DFT results

## CsMoO3 in P21/m, (110) surface, 8.0 Å film
HSE06 hybrid DFT results
maximum local spin moment: 0.936 μB

## Ni₂NdB₂C in I4/mmm, neutral vacancy on the neodymium sublattice (V_Nd), 30-atom cell, chemical potentials of the pure elements
r2SCAN meta-GGA results
remark: doubtful: it includes the strain energy of another functional's geometry
formation energy E_f: 4.0 eV

## SnNi₅ (100) surface in Cmmm, 5.5-Å-thick slab
DFT (PBEsol) results
magnetic moment: 0.2 μ_B/atom

## Co₅Se₈ in I4̄m2
r2SCAN+rVV10 results
D(E) averaged from about 0.4 eV below to about 0.4 eV above E_F: 0.560 states/eV per atom

## GaNi₂Si in P4/mmm, cobalt replacing nickel (Co_Ni), 1 in every 16 substituted
SOGGA results
D(E) averaged from about 0.4 eV below to about 0.4 eV above E_F: 0.301 states/eV per atom

## Fe₂MnTi₃ in P4/mmm
SevenNet-l3i5 (machine-learned potential) results
second-order elastic constant C44: 40.23 GPa
Hill-averaged Poisson ratio: 0.382

## PdGeTe in P2₁3
HSE06 hybrid DFT results
D(E) averaged from about 0.4 eV below to about 0.4 eV above E_F: 0.243 states/eV per atom

## MgHg3Zn2S6 in Cm, As substituting for S (next to 2 Hg and 2 Zn), 1 in 18
PET-OMat-S+D3(BJ) (machine-learned potential) results
substitutional energy: 1.8 eV